r2SCAN+rVV10 run on NiHf2C (110) surface (space group #63), 9.8 Å thick (remark: doubtful: it includes the strain energy of another functional's geometry) finished: E_surf = 2.99 J/m2